WC gives Sr2ZrTiO6 (Pmm2) (at 2 GPa) (remark: doubtful) an orientationally averaged effective hole mass (harmonic average) of 1.317 m0.
PBE+rVV10L predicts that Se$_5$O (C2) has an orientationally averaged effective hole mass (harmonic average) of 0.451 m0.
r²SCAN gives the Ni-Au-Sn compound NiAuSn$_8$ (C222) (under biaxial strain of +1% in the (001) plane) a volume of 24.4 Å³/atom.
GW (G0W0@PBE) predicts that the Zr-Ti-Pd-Sn compound ZrTiPd$_2$Sn$_2$ (P$\bar{4}$m2) (P = 6 GPa) has a calculated E$_{gap}$ of 0.62 eV.